According to HSE06 hybrid DFT, ruthenium on the aluminum site (Ru_Al) in alpha-aluminum(III) oxide (charge +1, spin 1, about C1 symmetry, nucleus: Al with 6 O at 1.83 to 2.02 Å, 2.85 Å from the atom with the most spin) (remark: the isotropic part lacks core polarization) has a ²⁷Al isotropic hyperfine coupling constant of 7.17 MHz and a b(²⁷Al) = (A∥ − A_iso)/2 of 0.97 MHz.
According to HSE06 hybrid DFT, the carbon–zirconium complex (C_N–Zr_Al) in AlN (aluminium nitride) (charge +1, spin 1/2, about C3v symmetry, nucleus: Al with 3 N at 1.87 to 1.89 Å and 1 C at 1.97 Å, 1.97 Å from the atom with the most spin, mean of 3 alike) (remark: the isotropic part lacks core polarization) has a ²⁷Al isotropic hyperfine coupling constant of -23.1 MHz and a b(²⁷Al) = (A∥ − A_iso)/2 of 1.79 MHz.